Computed values

Within HSE06, the vacancy-C pair (V_O–C_O) in hexagonal lanthana (No. 164) (in the lowest form on its migration path) (remark: a rival form or path lies close; not checked against measurements) is found to have a relaxation volume (charge 0) of 9.9 Å³.
A substitutional Ga dopant (Ga_C) in diamond (carbon) (in its lowest form at each charge) was studied in DD-r²SCAN, where its relaxation volume (charge -1, Fermi level at the valence band top) equals 10.8 Å³, its relaxation volume (charge -1, Fermi level at the conduction band bottom) equals 10.0 Å³, its slope of the formation energy with tensile biaxial strain in the (001) plane (charge -1, Fermi level at the valence band top) equals -566 meV/% and its slope of the formation energy with tensile strain under uniaxial stress along [110] (charge -1, Fermi level at the valence band top) equals -280 meV/%.
Within DD-r²SCAN, a Ti dopant on a Zn site (Ti_Zn) in zinc oxide (in its lowest form at each charge) (remark: not checked against measurements) is found to have a relaxation volume (charge +2, Fermi level at the valence band top) of 7.5 Å³, a relaxation volume (charge +2, Fermi level at the conduction band bottom) of 12.4 Å³, a slope of the formation energy with tensile biaxial strain in the (001) plane (charge +2, Fermi level at the valence band top) of -113 meV/% and a slope of the formation energy with tensile strain under uniaxial stress along [100] (charge +2, Fermi level at the valence band top) of -31 meV/%.
Within r2SCAN, Mg on Ti's site in TiSi2 (Fddd) (with a the shortest axis and c the longest) is found to have a relaxation volume (192-site supercell) of 5.8 Å³, a distance from the defect atom to the nearest Si atom of 2.63 Å and a Bader charge of the Mg defect atom of 1.63 e.
Interstitial S in β-Ga2O3 (C2/m) (in the lowest form on its migration path) was studied in PBEsol (remark: a rival form or path lies close; not checked against measurements), where its relaxation volume (charge +2, Fermi level at the valence band top) equals 19.9 Å³ and its relaxation volume (charge +2, Fermi level at the conduction band bottom) equals 34.5 Å³.
Within r2SCAN, Rh on Si's site in NiSi (Pnma) is found to have a relaxation volume (192-site supercell) of 1.9 Å³, a distance from the defect atom to the nearest Ni atom of 2.45 Å, a displacement of the Rh defect atom from the center of its site of 0.36 Å and a Bader charge of the Rh defect atom of -0.47 e.
Within r2SCAN, the vacancy-Ga pair (V_O–Ga_Hf) in ordered Hf0.5Zr0.5O2 (No. 7) (an ordered alloy, in its lowest form at each charge) (remark: not checked against measurements) is found to have a relaxation volume (charge +2, Fermi level at the valence band top) of -2.9 Å³ and a relaxation volume (charge +2, Fermi level at the conduction band bottom) of 1.3 Å³.
Within r2SCAN, Zr on Si's site in diamond cubic Si (Fd-3m) (in its lowest form at each charge) is found to have a relaxation volume (charge 0) of 6.6 Å³, a slope of the formation energy with tensile biaxial strain in the (001) plane (charge 0) of -51 meV/%, a slope of the formation energy with tensile strain under uniaxial stress along [110] (charge 0, minimum over orientations) of -85 meV/% and a slope of the formation energy with tensile strain under uniaxial stress along [110] (charge 0, maximum over orientations) of 37 meV/%.
A Ti dopant on a Sc site (Ti_Sc) in L12 scandium trialuminide was studied in PBEsol (remark: not checked against measurements), where its relaxation volume equals -6.6 Å³, its slope of the formation energy with tensile biaxial strain in the (001) plane equals 59 meV/% and its slope of the formation energy with tensile strain under uniaxial stress along [100] equals 24 meV/%.
A Cu vacancy (V_Cu) in CuAl (No. 12) (the 4i Cu site whose nearest neighbor is Al at 2.38 Å, cell with β = 125°) was studied in r2SCAN, where its relaxation volume (240-site supercell) equals -5.5 Å³ and its distance from the vacant site to the nearest Al atom equals 2.16 Å.
The Si-B pair (Si_Al–B_Al) in aluminum nitride (in its lowest form at each charge) was studied in DD-r²SCAN (remark: not checked against measurements), where its relaxation volume (charge -1, Fermi level at the valence band top) equals -4.7 Å³, its relaxation volume (charge -1, Fermi level at the conduction band bottom) equals -11.7 Å³, its slope of the formation energy with tensile biaxial strain in the (001) plane (charge -1, Fermi level at the valence band top) equals -1 meV/%, its slope of the formation energy with tensile strain under uniaxial stress along [100] (charge -1, Fermi level at the valence band top, minimum over orientations) equals -61 meV/% and its slope of the formation energy with tensile strain under uniaxial stress along [100] (charge -1, Fermi level at the valence band top, maximum over orientations) equals 92 meV/%.
Within HSE06, the O-Li pair (O_N–Li_Ga) in gallium nitride (in its lowest form at each charge) (remark: not checked against measurements) is found to have a relaxation volume (charge 0) of 1.8 Å³, a slope of the formation energy with tensile biaxial strain in the (001) plane (charge 0) of -71 meV/%, a slope of the formation energy with tensile strain under uniaxial stress along [100] (charge 0, minimum over orientations) of -25 meV/% and a slope of the formation energy with tensile strain under uniaxial stress along [100] (charge 0, maximum over orientations) of -23 meV/%.